Calculated properties

Calculations on CdAlPS (No. 160) with DFT-LDA yield a hole effective mass m$_{h}$* harmonically averaged over directions of 0.330 m_e, a Voigt–Reuss–Hill shear modulus of 32.36 GPa, a Young's modulus (Voigt–Reuss–Hill average) of 85.44 GPa, an elastic modulus C$_{11}$ of 126.3 GPa and an elastic modulus C$_{12}$ of 54.65 GPa.
Calculations on PtSe$_{2}$I$_{6}$ (No. 2) with rev-vdW-DF2 (remark: doubtful: the gap is so narrow that the bands may be inverted) yield a hole effective mass m$_{h}$* harmonically averaged over directions of 0.520 m_e.
With DFT (PBEsol), we obtain for Y$_{2}$Si$_{2}$S$_{7}$ (No. 12) a hole effective mass m$_{h}$* harmonically averaged over directions of 0.783 m_e, a Voigt–Reuss–Hill shear modulus of 21.81 GPa, a Young's modulus (Voigt–Reuss–Hill average) of 57.22 GPa, a polycrystalline Poisson's ratio ν (Hill average) of 0.312 and an isotropic aggregate V$_{P}$ of 5.229 km/s.
With r2SCAN meta-GGA, we obtain for BaMgOPo (No. 186) a hole effective mass m$_{h}$* harmonically averaged over directions of 0.423 m_e.